[GAM] orthorhombic Co1 Rh1 Ta2 [No. 47]: average volume per atom = 15.1 Å³ per atom
[optPBE-vdW] tetragonal ordered In0.6Ga0.4Sb(100) [No. 119], d_slab = 9.0 Å: EA = 4.23 eV